DFT results

- Mg2Zn4Se5S [P1, triclinic]: DFT (PBEsol) harmonic mean of the directional hole effective masses 0.321 m_e
- KRbCd2Ir2Cl12 [C2, monoclinic], uniaxially strained by +2% along [100], zero transverse strain: DFT (r2SCAN) (remark: doubtful) harmonic mean of the directional hole effective masses 3.182 m_e
- SiGe [P3m1, trigonal]: DFT (PBEsol) harmonic mean of the directional hole effective masses 0.179 m_e
- Rb2CuAuI6 [I4/mmm]: DFT (r2SCAN) harmonic mean of the directional hole effective masses 0.332 m_e
- Li5HF4 [R-3m], +4.5% biaxial strain in the (0001) plane: DFT (LDA) harmonic mean of the directional hole effective masses 1.579 m_e, strain energy per atom 15.22 meV/atom, avg. in-plane stress (+ = tension) 6.544 GPa
- PbCdS2 [P3m1], on the lattice of PbCdSe2: GLLB-SC (remark: doubtful: a control may not isolate what it is meant to, or may not be quite as described) harmonic mean of the directional hole effective masses 1.010 m_e
- Bi2SiN2O2 [P-3m1, trigonal]: DFT (r2SCAN) harmonic mean of the directional hole effective masses 1.189 m_e, median optical transition energy 4.982 eV
- ScSbSe3 [P21/m, monoclinic]: rVV10 harmonic mean of the directional hole effective masses 0.544 m_e, G_H 15.45 GPa, E_Hill 40.32 GPa, Voigt-Reuss-Hill Poisson ratio ν_VRH 0.305